Formula  System  Functional  Remark  He ion energy required to give the threshold recoil in a head-on elastic collision [eV]  Ne ion energy required to give the threshold recoil in a head-on elastic collision [eV]  Ar ion energy required to give the threshold recoil in a head-on elastic collision [eV]  Kr ion energy required to give the threshold recoil in a head-on elastic collision [eV]  Xe ion energy required to give the threshold recoil in a head-on elastic collision [eV]  Minimum electron kinetic energy needed to reach the recoil threshold [keV]
hydroxylated monoclinic HfO2(001), with 7.6 bridging OH per nm²  recoil ejection of O from the surface, kick along the outward normal to the O atom, which has 3 O-Hf bonds to the surface and lies 2.22 Å below the highest atom, 1.06 nm² cell at 0 K  r2SCAN molecular dynamics  not checked against measurements; from the kinematics of one elastic head-on hit from behind, so not a sputtering threshold  19.6  12.7  15.3  23.2  32.3  84.3